Calculated properties

Calculations on the Mn_Ni substitutional defect at the (101) twin boundary of MnP-type NiSi (solute coverage 1.98 atoms/nm²) with PBEsol + Landauer transport (remark: the same calculation in r2SCAN missed its lab check on pure metals' clean boundaries; a lower structure may exist; the solute hardly binds there; the solute's site lies off the boundary plane; the functionals differ widely on the added resistance; what a magnetic solute adds depends strongly on the functional; may not be converged) yield an AR_↑ of 2.94 fΩ m² and a spin-down specific resistance of 4.59 fΩ m².

Calculations on Ru at the Σ13 (510)[001] symmetric tilt grain boundary in fcc Cu (substituting for Cu, 1.02 solute atoms per nm²) with r2SCAN + Landauer transport (remark: this method missed its lab check on pure metals' clean boundaries; what a magnetic solute adds depends strongly on the functional; the functionals differ on the solute's moment; may not be converged) yield an AR_↑ of 0.312 fΩ m² and a spin-down specific resistance of 0.535 fΩ m².

With PBEsol + Landauer transport, we obtain for the (21-34) twin–matrix interface in TaN (structure type WC) (remark: the same calculation in r2SCAN missed its lab check on pure metals' clean boundaries; a lower structure may exist; sensitive to the cell, as the crystal has few channels) an AR_↑ of 247 fΩ m² and a spin-down specific resistance of 127 fΩ m².

Calculations on cobalt at a Σ7 (321)[-111] symmetrical tilt grain boundary in face-centered cubic iridium (replacing Ir, 1.21 solute atoms per nm²) with r2SCAN + Landauer transport (remark: this method missed its lab check on pure metals' clean boundaries; what a magnetic solute adds depends strongly on the functional; may not be converged) yield an AR_↑ of 1.62 fΩ m² and a spin-down specific resistance of 1.59 fΩ m².